With DFT-PBEsol, we obtain for a neutral zinc antisite on the calcium site (Zn_Ca) (site 1 of 3) in CaZnO2 in P3m1, no. 156 (supercell size: 36 atoms) a mean outward shift of the defect site's first shell of neighbours of -0.191 Å and a largest shift of a host atom of 0.264 Å.
With DFT-PBEsol, we obtain for the (111) facet of nickel disilicide (NiSi2) in Fm-3m, no. 225 (film 15.6 angstroms in thickness) a mean distance to the nearest neighbour of 2.317 Å, a distance between the film's outermost nuclei of 13.80 Å and a shortest distance between two atoms of 2.295 Å.
Calculations on a two-dimensional (2D) nanosheet of ordered Sn1.5Ge1.5H with DFT (LDA) yield a computed band gap of 0.00 eV.
Calculations on ScInAlGaO6 in R3 with DFT-PBE yield a volume of 10.8 Å³ per atom.